- bare Pt(111) slab, surface Pt atom (bonded to 9 Pt, and to O of the adsorbate; 0.1 Å above the adsorbate-free surface's top heavy atom) beside the adsorbed product of the step AlMe2(OiPr) → AlMe(OiPr)* + Me*, adsorbed at a surface density of 0.94 × 10¹⁴ per cm²: PBEsol ΔSCF on r²SCAN+rVV10 geometries (remark: its lab check passed, but had no case like this; the program warned about the relaxation's electronic state; the product may have lower forms) Pt 4f7/2 binding energy (referenced to the Fermi level, calibrated to one measured line) 71.06 eV, Pt 4f7/2 CLS relative to the substrate component 0.00 eV